Simulation summary

Within DFT (r2SCAN), K<sub>6</sub>CdF<sub>8</sub> (space group Fm-3m) is found to have a volume of 19.6 Å³ per atom.